Computed values

Compound; Symmetry; System; Theory; Remark; Formation energy [eV]
V2W2CN3; Fmm2; neutral W vacancy, 24-atom cell, from the pure elements; HSE06; doubtful: it includes the strain energy of another functional's geometry; 2.52
HfZr2V2N5; R-3m; neutral N vacancy (Vac_N) (next to 6 Zr), 40-atom cell, from the pure elements; PBEsol; doubtful; 3.31